The (100) facet of CsCuCoS2 (I-4m2) (5.7 Å slab) was studied in PBEsol, where its average nearest-neighbour interatomic distance equals 2.430 Å, its slab thickness d between the centres of the outermost atoms equals 4.502 Å and its minimum interatomic distance equals 2.098 Å. The (110) facet of HfTiAuCu (P4mm) (9.3 Å slab) was studied in r2SCAN, where its average nearest-neighbour interatomic distance equals 2.661 Å, its slab thickness d between the centres of the outermost atoms equals 7.058 Å and its minimum interatomic distance equals 2.624 Å. A 2D slab of Mg2VI6 (C2/m) (2 monolayers) was studied in r2SCAN+D3(BJ), where its average nearest-neighbour interatomic distance equals 2.883 Å, its thickness between the outermost atoms equals 10.26 Å and its mean interlayer spacing ⟨d⟩ equals 6.888 Å. Within PBEsol, the (110) facet of V5MnFe4 (P4/mmm) (8.0 Å slab) is found to have an average nearest-neighbour interatomic distance of 2.352 Å, a slab thickness d between the centres of the outermost atoms of 6.149 Å and a minimum interatomic distance of 2.232 Å. The (10-11) facet of Pt4Cu (R-3m) (7.1 Å slab) was studied in r2SCAN, where its average nearest-neighbour interatomic distance equals 2.609 Å, its slab thickness d between the centres of the outermost atoms equals 6.442 Å and its minimum interatomic distance equals 2.553 Å. The (10-10) facet of CaCuBi (P-62m) (18.6 Å slab) was studied in r2SCAN, where its average nearest-neighbour interatomic distance equals 2.865 Å, its slab thickness d between the centres of the outermost atoms equals 17.89 Å and its minimum interatomic distance equals 2.503 Å. The (100) facet of CrAl4 (I4/m) (9.7 Å slab) was studied in PBEsol, where its average nearest-neighbour interatomic distance equals 2.625 Å, its slab thickness d between the centres of the outermost atoms equals 9.324 Å and its minimum interatomic distance equals 2.577 Å. Within r2SCAN, the (100) facet of Ca3Hf2TaN6 (C2/m) (6.9 Å slab) is found to have an average nearest-neighbour interatomic distance of 2.193 Å, a slab thickness d between the centres of the outermost atoms of 4.822 Å and a minimum interatomic distance of 2.095 Å. Within r2SCAN, the (110) facet of Ti2Nb2CN3 (P4mm) (4.3 Å slab) is found to have an average nearest-neighbour interatomic distance of 2.078 Å, a slab thickness d between the centres of the outermost atoms of 2.579 Å and a minimum interatomic distance of 2.004 Å. Within r2SCAN, the (001) surface of ScHfZr2 (Pnma) (6.4 Å film) is found to have an average nearest-neighbour interatomic distance of 3.064 Å, a slab thickness d between the centres of the outermost atoms of 4.694 Å and a minimum interatomic distance of 3.047 Å. Within HSE06, the (010) surface of RbNa4I5 (C2/m) (4.6 Å film) is found to have an average nearest-neighbour interatomic distance of 3.056 Å, a slab thickness d between the centres of the outermost atoms of 3.596 Å and a minimum interatomic distance of 2.984 Å. The (10-10) facet of Rb2NaRhBr6 (P-3m1) (12.7 Å slab) was studied in HSE06, where its average nearest-neighbour interatomic distance equals 2.738 Å, its slab thickness d between the centres of the outermost atoms equals 10.63 Å and its minimum interatomic distance equals 2.499 Å. The (110) surface of Fe8Ga (I4/mmm) (6.0 Å film) was studied in r2SCAN, where its average nearest-neighbour interatomic distance equals 2.464 Å, its slab thickness d between the centres of the outermost atoms equals 4.228 Å and its minimum interatomic distance equals 2.447 Å. Within r2SCAN, the (11-20) facet of Y2Cu2GeSn (P3m1) (8.7 Å slab) is found to have an average nearest-neighbour interatomic distance of 2.628 Å, a slab thickness d between the centres of the outermost atoms of 7.141 Å and a minimum interatomic distance of 2.497 Å. Within r2SCAN, the (11-20) facet of ZrAuGa (P63mc) (6.5 Å slab) is found to have an average nearest-neighbour interatomic distance of 2.717 Å, a slab thickness d between the centres of the outermost atoms of 4.970 Å and a minimum interatomic distance of 2.617 Å. Within r2SCAN, the (11-20) facet of Ti2GeN (R-3m) (7.5 Å slab) is found to have an average nearest-neighbour interatomic distance of 2.186 Å, a slab thickness d between the centres of the outermost atoms of 5.945 Å and a minimum interatomic distance of 1.979 Å. Within r2SCAN, the (110) surface of MgAg2In (Fm-3m) (7.0 Å film) is found to have an average nearest-neighbour interatomic distance of 2.876 Å, a slab thickness d between the centres of the outermost atoms of 5.125 Å and a minimum interatomic distance of 2.853 Å. Within PBEsol, the (001) surface of CmAs (Fm-3m) (11.6 Å film) is found to have an average nearest-neighbour interatomic distance of 2.879 Å, a slab thickness d between the centres of the outermost atoms of 8.843 Å and a minimum interatomic distance of 2.848 Å. Within HSE06, the (110) facet of lithium aluminum selenide (I-42d) (8.3 Å slab) is found to have an average nearest-neighbour interatomic distance of 2.372 Å, a slab thickness d between the centres of the outermost atoms of 6.895 Å and a minimum interatomic distance of 2.243 Å. Within r2SCAN, the (110) facet of Mg3Au2In (Pmc21) (11.9 Å slab) is found to have an average nearest-neighbour interatomic distance of 2.724 Å, a slab thickness d between the centres of the outermost atoms of 10.29 Å and a minimum interatomic distance of 2.604 Å. The (100) facet of ScFeSi (P4/nmm) (11.7 Å slab) was studied in PBEsol, where its average nearest-neighbour interatomic distance equals 2.382 Å, its slab thickness d between the centres of the outermost atoms equals 9.793 Å and its minimum interatomic distance equals 2.249 Å. Within r2SCAN, the (11-20) facet of SrRuNiO6 (P312) (5.0 Å slab) is found to have an average nearest-neighbour interatomic distance of 1.852 Å, a slab thickness d between the centres of the outermost atoms of 6.201 Å and a minimum interatomic distance of 1.649 Å. Within HSE06, the (100) surface of Pb2SeTe (Pmmn) (4.4 Å film) is found to have an average nearest-neighbour interatomic distance of 2.875 Å, a slab thickness d between the centres of the outermost atoms of 2.304 Å and a minimum interatomic distance of 2.810 Å. The (110) facet of quaternary Heusler CrFeCoGe (F-43m) (4.0 Å slab) was studied in PBEsol (remark: doubtful), where its average nearest-neighbour interatomic distance equals 2.353 Å, its slab thickness d between the centres of the outermost atoms equals 2.318 Å and its minimum interatomic distance equals 2.308 Å. The (100) facet of InAl4P5 (I-4) (17.5 Å slab) was studied in HSE06, where its average nearest-neighbour interatomic distance equals 2.384 Å, its slab thickness d between the centres of the outermost atoms equals 16.69 Å and its minimum interatomic distance equals 2.331 Å. The (0001) surface of TaSn2 (P6222) (9.8 Å film) was studied in r2SCAN, where its average nearest-neighbour interatomic distance equals 2.827 Å, its slab thickness d between the centres of the outermost atoms equals 7.881 Å and its minimum interatomic distance equals 2.746 Å. The (11-20) surface of Rb2RhF6 (P-3m1) (5.9 Å film) was studied in r2SCAN, where its average nearest-neighbour interatomic distance equals 2.100 Å, its slab thickness d between the centres of the outermost atoms equals 5.185 Å and its minimum interatomic distance equals 1.869 Å. The (100) facet of SrCaMgAsSb (Cmc21) (4.5 Å slab) was studied in HSE06, where its average nearest-neighbour interatomic distance equals 2.787 Å, its slab thickness d between the centres of the outermost atoms equals 2.449 Å and its minimum interatomic distance equals 2.631 Å. Within r2SCAN, the (010) surface of In3AsSb2 (C2/m) (8.9 Å film) is found to have an average nearest-neighbour interatomic distance of 2.824 Å, a slab thickness d between the centres of the outermost atoms of 6.291 Å and a minimum interatomic distance of 2.413 Å. The (11-20) facet of zinc metasilicate (R3m) (9.4 Å slab) was studied in r2SCAN, where its average nearest-neighbour interatomic distance equals 1.742 Å, its slab thickness d between the centres of the outermost atoms equals 8.983 Å and its minimum interatomic distance equals 1.596 Å. Within r2SCAN, the (110) facet of ScZr5Zn4 (P4/mmm) (9.2 Å slab) is found to have an average nearest-neighbour interatomic distance of 2.843 Å, a slab thickness d between the centres of the outermost atoms of 7.334 Å and a minimum interatomic distance of 2.738 Å. Within r2SCAN, the (11-20) surface of CaPtZn2 (R3m) (4.4 Å film) is found to have an average nearest-neighbour interatomic distance of 2.602 Å, a slab thickness d between the centres of the outermost atoms of 2.645 Å and a minimum interatomic distance of 2.490 Å.